Q: What does r²SCAN give for ScIn2GaO6 (space group P-6m2)?
A: The formation energy is -2.36 eV/atom.

Q: What does MACE-MPA-0 (machine-learned potential) give for MgCdSe2 (space group P-4m2) (-1.2% biaxial strain in the (001) plane)?
A: The volume is 28.4 Å³/atom.

Task: estimate the DD-r2SCANH result for triclinic ordered Al1.25Ga0.75O3 (space group P1, no. 1).
Answer: theoretical band gap 7.40 eV

Q: What does BEEF-vdW give for tetragonal ordered Sr0.25Ca0.75S (space group P4/mmm, no. 123)?
A: The elastic Debye temperature is 407.0 K.

Task: estimate the HSE06 result for tetragonal MgMnO2 (space group P4/mmm, no. 123) (remark: not the ground state).
Answer: formation energy -2.29 eV/atom

Task: estimate the PBEsol result for tetragonal YAu2Si2 (space group I4/mmm, no. 139).
Answer: formation energy -0.65 eV/atom

Q: What does LDA give for orthorhombic VGa (space group Cmcm, no. 63) (remark: without LO-TO splitting)?
A: The highest zone-center phonon is 319 cm-1.

Task: estimate the PBEsol result for Sc2PSe (space group P4/mmm).
Answer: elastic constant C13 28.37 GPa, elastic constant C33 246.0 GPa, elastic constant C44 46.83 GPa, Drude plasma energy (mean over directions) 4.912 eV, Drude plasma energy (in the basal plane) 4.882 eV and Drude plasma energy (along c) 4.972 eV

Q: What does HSE03 give for monoclinic PbGe (space group Cm, no. 8)?
A: The theoretical band gap is 0.00 eV.

Task: estimate the DD-RSH-CAM result for tetragonal ordered Rb0.5K0.5CaAs (space group P4mm, no. 99).
Answer: theoretical smallest direct gap 2.482 eV

Task: estimate the HSE06 result for hexagonal BaHgO2 (space group P63/mmc, no. 194).
Answer: theoretical smallest direct gap 4.026 eV

Q: What does r²SCAN give for Ge3Si (space group P-4m2) (+1.5% uniaxial strain along [001])?
A: The lattice constant a is 3.952 Å, the lattice constant c is 5.687 Å, the density is 4.600 g/cm³, the mean distance to the nearest neighbour is 2.425 Å, the shortest distance from Si to its first shell of neighbours is 2.415 Å and the longest distance from Si to its first shell of neighbours is 2.415 Å.

Q: What does r²SCAN give for tetragonal Hf3C2N (space group I4/mmm, no. 139)?
A: The resistivity from phonons at 300 K (in the basal plane) is 12.65 μΩ cm, the resistivity from phonons at 300 K (along c) is 12.86 μΩ cm, the electron-phonon coupling constant λ is 0.389 and the electrons' mean free path at 300 K is 11.75 nm.

In the lab, TiN (fcc, Fm-3m) shows a resistivity of 21.7 μΩ cm (293 K). In the lab, TiN (rock-salt, Fm-3m) shows a resistivity of 25 μΩ cm.
Task: estimate the PBEsol result for rhombohedral titanium nitride (TiN) (space group R3m, no. 160) (remark: doubtful).
Answer: resistivity from phonons at 300 K (in the basal plane) 31.24 μΩ cm, resistivity from phonons at 300 K (along c) 55.90 μΩ cm, electron-phonon coupling constant λ 0.175 and electrons' mean free path at 300 K 10.67 nm

Task: estimate the PET-OMat-S (machine-learned potential) result for Nb5Ge (space group Cmmm).
Answer: bulk modulus 167 GPa

Q: What does HSEsol give for BaAgCuZn (space group R3m)?
A: The density of states within about 0.2 eV of the Fermi level is 0.461 states/eV per atom.

Task: estimate the LDA result for hexagonal RbGaPH (space group P63mc, no. 186) (remark: doubtful: it includes the strain energy of another functional's geometry).
Answer: formation energy -0.43 eV/atom

Task: estimate the PBEsol result for Mn3Al (space group Fm-3m) (remark: not the ground state).
Answer: density of states within about 0.2 eV of the Fermi level 1.401 states/eV per atom, mean Fermi velocity 1.850 10⁵ m/s, spin polarisation near the Fermi level 23.32 % and largest spin moment on one atom 0.623 μB

Experimentally, unstrained LaFeO3 (orthorhombic perovskite, Pnma) has a saturation moment per atom of 0.0088 μB (single crystal, in a saturating field, weak ferromagnetic moment of canted antiferromagnet, bulk).
Task: estimate the LDA result for rhombohedral lanthanum ferrite (space group R-3c, no. 167) (-1% uniaxial strain parallel to [0001]).
Answer: magnetic moment 0.78 μB/atom

Task: estimate the rSCAN result for CsRbAgSb (space group Ama2) (remark: doubtful: it includes the strain energy of another functional's geometry).
Answer: formation energy -0.45 eV/atom

Task: estimate the HSE06 result for rhombohedral K3Cu3P2 (space group R-3m, no. 166) (at 1 GPa).
Answer: change in volume -3.326 %

Q: What does r²SCAN give for tetragonal VCr7 (space group I4/mmm, no. 139)?
A: The lowest optical phonon at the zone centre (negative if imaginary) is 193.7 cm⁻¹.

Task: estimate the LDA result for tetragonal PbSiS4 (space group I-4, no. 82) (remark: doubtful: it relaxed to a cell whose proportions differ from the given one's by over 8%).
Answer: bulk modulus 23 GPa

Task: estimate the HSE06 result for rhombohedral Sc2SnTe (space group R3m, no. 160).
Answer: formation energy -0.92 eV/atom